- Mo1 S4 Zr1 [Pmmn, #59], under uniaxial strain of +3.6% in the [100] direction, other dimensions fixed: GFN1-xTB (tight binding) (remark: doubtful: it relaxed to a cell whose proportions differ from the given one's by over 8%) energy relative to the unstrained cell 9.198 meV/atom, uniaxial stress, positive in tension 3.865 GPa
- NbV5N3 [Cm]: r2SCAN+rVV10 (remark: doubtful: it includes the strain energy of another functional's geometry) formation energy -1.1 eV/atom
- TlVTe3 [C2221]: HSE06 formation energy -0.3 eV/atom
- N2 Nb2 Ru1 Ti1 [Imm2, #44]: HSE06 density of states within about 0.2 eV of the Fermi level 0.338 states/eV per atom
- Se2 Sr1 [C2/c, #15]: r2SCAN volume 29 Å³/atom
- Ba3 In2 O5 Se1 [P4/mmm, #123]: PBEsol hole mass (harmonic mean over directions) 0.681 m_e, shear modulus (Hill average) 35.20 GPa, Young's modulus (Hill average) 92.00 GPa, elastic constant C11 151.9 GPa, elastic constant C12 91.93 GPa
- Ga3 In1 Sb4 [Pm, #6]: r2SCAN volume 30 Å³/atom
- Ba4 Mg1 Se5 [R-3m, #166]: PET-OMAD-S (machine-learned potential) lowest optical phonon at the zone centre (negative if imaginary) 38.85 cm⁻¹
- L12 VPd$_{3}$: HSE06 (remark: not the ground state; doubtful; without LO-TO splitting) highest zone-center phonon frequency 197 cm-1
- B1 Ga1 P2 [P-4m2, #115], -0.5% axial strain in the [001] direction: PBEsol calculated smallest direct gap 0.612 eV
- hexagonal CdSe, biaxial ε$_{∥}$ = +2%, (10-10) plane: HSEsol calculated band gap 1.3 eV; vs measured: unstrained CdSe (hexagonal, P63mc): band gap 1.74 eV
- Ti3Si4C7 [R3m], +2% biaxial strain in the (10-10) plane, other dimensions held: HSE06 calculated band gap 1.3 eV